First-principles data

compound	space group	case	theory	remark	result	experiment
PdAu$_3$Sn$_2$	C2/m	+0.75% biaxial strain in the (001) plane	GGA-PBE	-	DOS near E$_F$ (about ±0.4 eV) 0.388 states/eV per atom; energy relative to the unstrained structure 0.393 meV per atom; half-trace of the in-plane stress tensor (compression negative) 0.388 GPa	-
Co2SiO4	Fd-3m	+2.4% biaxial strain in the (110) plane, other dimensions held	GGA-PBEsol	-	DOS near E$_F$ (about ±0.4 eV) 0.579 states/eV per atom; spin polarisation of the electronic states near the Fermi level -99.63 %; highest spin moment of any atom 2.549 μB; half-trace of the in-plane stress tensor (compression negative) 10.71 GPa	unstrained Co2SiO4 (Pnma): ordered moment 3.87 μB (single crystal, for Co, Co1 site (4a), neutron diffraction)
TaNb$_2$W$_3$	P1	-	LDA	-	DOS near E$_F$ (about ±0.4 eV) 0.694 states/eV per atom	-
MnFePtNi	Pmmm	+6.75% shear strain between [100] and [010]	LDA	-	DOS near E$_F$ (about ±0.4 eV) 1.143 states/eV per atom; highest spin moment of any atom 2.663 μB; energy relative to the unstrained structure 28.76 meV per atom; stress in shear 11.66 GPa	-
Ta$_4$V$_2$C$_3$N$_3$	P$\bar{6}$2m	-	GGA-PBEsol	-	DOS near E$_F$ (about ±0.4 eV) 0.552 states/eV per atom	-
Si$_3$Ge$_8$C	Pm	-	LDA	-	DOS near E$_F$ (about ±0.4 eV) 0.097 states/eV per atom	-
Ge3Si5C5Sn3	R3m	+1.5% biaxial strain in the (0001) plane	GGA-PBE	-	DOS near E$_F$ (about ±0.4 eV) 0.106 states/eV per atom; energy relative to the unstrained structure 4.683 meV per atom; half-trace of the in-plane stress tensor (compression negative) 3.030 GPa	-
Nb$_2$WTaO$_8$	Pmmm	on the lattice of Nb2WVO8	GGA-PBEsol	-	DOS near E$_F$ (about ±0.4 eV) 0.491 states/eV per atom	-
Nb3Pt2Al7	Fmmm	-	GGA-PBEsol	-	DOS near E$_F$ (about ±0.4 eV) 0.702 states/eV per atom	-
MoO2	Fd-3m	on the lattice of MnO2	GGA-PBEsol	-	DOS near E$_F$ (about ±0.4 eV) 0.556 states/eV per atom; G$_H$ 38.65 GPa; VRH Young's modulus 106.1 GPa; second-order elastic constant C$_{11}$ 195.5 GPa; second-order elastic constant C$_{12}$ 110.0 GPa; second-order elastic constant C$_{44}$ 36.14 GPa	-
MoGeSi	Pnma	+2.4% biaxial strain in the (001) plane	GGA-PBEsol	-	DOS near E$_F$ (about ±0.4 eV) 0.122 states/eV per atom; energy relative to the unstrained structure 19.46 meV per atom; half-trace of the in-plane stress tensor (compression negative) 8.526 GPa	-
FeZnO$_2$	C2/m	on the lattice of FeNiO2	GGA-PBE	doubtful	DOS near E$_F$ (about ±0.4 eV) 0.517 states/eV per atom	-
La$_2$YTi$_3$O$_9$	P$\bar{3}$m1	-	vdW-DF	-	DOS near E$_F$ (about ±0.4 eV) 0.440 states/eV per atom	-
Hf$_4$Zr$_2$CP$_5$	Cm	-	rSCAN	-	DOS near E$_F$ (about ±0.4 eV) 0.362 states/eV per atom	-
TaNb5P6	Pmm2	-	GGA-PBEsol	-	DOS near E$_F$ (about ±0.4 eV) 0.281 states/eV per atom	-
TaNb3Co12	Pmm2	-1.2% uniaxial strain along [010]	GGA-PBEsol	-	DOS near E$_F$ (about ±0.4 eV) 1.071 states/eV per atom; energy relative to the unstrained structure 1.934 meV per atom; applied uniaxial stress (σ > 0 for tension) -4.431 GPa	-
Ga2AlN2P	P3m1	-	WC	-	DOS near E$_F$ (about ±0.4 eV) 0.064 states/eV per atom	-
cubic BaFeO$_3$	Pm$\bar{3}$m	spins alternating (001) planes	GGA-PBEsol	-	DOS near E$_F$ (about ±0.4 eV) 0.279 states/eV per atom; highest spin moment of any atom 2.856 μB; E − E$_{FM}$ (reference started ferromagnetic) 53.63 meV per Fe atom	-
MnPd$_2$	Pnma	+1.5% uniaxial strain along [001]	GGA-PBEsol	-	DOS near E$_F$ (about ±0.4 eV) 0.560 states/eV per atom; highest spin moment of any atom 3.772 μB; energy relative to the unstrained structure 1.881 meV per atom; applied uniaxial stress (σ > 0 for tension) 2.750 GPa	unstrained MnPd2 (orthorhombic, Pnma): ordered moment 4 μB (powder, for Mn, sample with 32 at% Mn, neutron diffraction)
copper iron tin selenide (Cu$_2$FeSnSe$_4$)	Fmm2	-	GGA-PBE	-	DOS near E$_F$ (about ±0.4 eV) 0.416 states/eV per atom; highest spin moment of any atom 3.119 μB	-
Sn$_5$Ge$_3$C$_4$	P3m1	-	GGA-PBEsol	-	DOS near E$_F$ (about ±0.4 eV) 0.205 states/eV per atom	-
NbCo$_6$Ge$_6$	P6/mmm	-	LDA	-	DOS near E$_F$ (about ±0.4 eV) 0.770 states/eV per atom	-
TaNbC$_2$	P$\bar{6}$	at 7.5 GPa	RPBE	-	DOS near E$_F$ (about ±0.4 eV) 0.521 states/eV per atom	-
TaPt$_3$Se$_8$	P2/m	+3.6% biaxial strain in the (100) plane, other dimensions held	WC	doubtful: the average over energy may be far from the value at the Fermi level itself, and can even change the other way	DOS near E$_F$ (about ±0.4 eV) 0.388 states/eV per atom	-